Computed values

We ran perturbation theory (r2SCAN) on half-Heusler TiNiSn (space group F-43m) and found that its optical dielectric constant (AMSET input) is 21.4. When La3Au3Bi4 (space group No. 220) (temperature: 900, bands: hse06, carriers: holes, doping: 19) is calculated with perturbation theory (r2SCAN), the optical dielectric constant (AMSET input) is 28.9. When NaYSnTe3 (space group No. 12) (temperature: 600, bands: hse06, carriers: holes, doping: 19) is calculated with perturbation theory (r2SCAN), the optical dielectric constant (AMSET input) is 14.5. When LaAgSe2 (space group No. 113) is calculated with perturbation theory (r2SCAN), the optical dielectric constant (AMSET input) is 7.3. We ran perturbation theory (r2SCAN) on Ra2HgSn (space group No. 225) (temperature: 600, bands: hse06, carriers: holes, doping: 19) and found that its optical dielectric constant (AMSET input) is 32.8. When ordered Mg0.5Cd0.5Sb2 (space group No. 22) (temperature: 300, bands: hse06, carriers: holes, doping: 19) is calculated with perturbation theory (r2SCAN), the optical dielectric constant (AMSET input) is 15.6. We ran perturbation theory (r2SCAN) on YCuTe2 (space group No. 156) (temperature: 900, bands: hse06, carriers: holes, doping: 19) and found that its optical dielectric constant (AMSET input) is 10.6. We ran perturbation theory (r2SCAN) on AuInSiTe4 (space group No. 5) and found that its optical dielectric constant (AMSET input) is 7.7. When chalcopyrite MgSnAs2 (temperature: 600, bands: hse06, carriers: electrons, doping: 19) is calculated with perturbation theory (r2SCAN), the optical dielectric constant (AMSET input) is 9.6. When NaPb4LaSe6 (space group I41/amd) (temperature: 600, bands: hse06, carriers: holes, doping: 19) is calculated with perturbation theory (r2SCAN), the optical dielectric constant (AMSET input) is 11.7. We ran perturbation theory (r2SCAN) on Cd3Te2S (space group No. 156) and found that its optical dielectric constant (AMSET input) is 7.1. We ran perturbation theory (r2SCAN) on GaGe2SbTe6 (space group R3) (temperature: 600, bands: hse06, carriers: electrons, doping: 19) and found that its optical dielectric constant (AMSET input) is 17.5. When half-Heusler VCoSn (temperature: 300, bands: hse06, carriers: holes, doping: 19) is calculated with perturbation theory (r2SCAN), the optical dielectric constant (AMSET input) is 27.5. When Cu2ZnO4 (space group No. 141) is calculated with perturbation theory (r2SCAN+U), the optical dielectric constant (AMSET input) is 7.3. When PtSiS (space group No. 198) (temperature: 900, bands: hse06, carriers: holes, doping: 19) is calculated with perturbation theory (r2SCAN), the optical dielectric constant (AMSET input) is 14.1. When LaIr4Sn3Sb9 (space group No. 146) (temperature: 300, bands: hse06, carriers: electrons, doping: 19) is calculated with perturbation theory (r2SCAN), the optical dielectric constant (AMSET input) is 23.8.